We ran LDA on non-polar orthorhombic HfO2 (space group Pbcn) (lattice-matched to the polar phase's (001) plane under -2% biaxial strain, in its own preferred orientation by energy) (remark: not checked against measurements) and found that its energy relative to the polar o-phase (Pca2_1) film is 86.8 meV per formula unit.

We ran B2GP-PLYP-D3(BJ)//ωB97X-D3(BJ) on gaseous InMe2(dmp) (name: (3-dimethylaminopropyl)dimethylindium (DADI)) (remark: not checked against measurements; the ion is at best metastable; a dipole-bound anion wouldn't show in this basis) and found that its adiabatic electron affinity (rearranged anion) is -0.49 eV.

When InSb in F-43m (in tension along [111], other stresses relaxed) is calculated with RPBE (remark: not checked against measurements), the engineering tensile strain at peak stress is 15 %.

We ran HISS on near-interface regular Al–O bond, a-Al2O3 on a-SiO2 (0.6 Å into the amorphous Al2O3 from interface 1, total charge 0, reaction: Al-O + H2O → Al-OH + H-O) (remark: one path at one site in one model; the bonds that change differ from those named; an end point may not be fully relaxed; more than one step, with one saddle converged; not checked against measurements) and found that its energy at the top of the minimum-energy path relative to the unreacted neutral site and isolated H2O is 0.12 eV.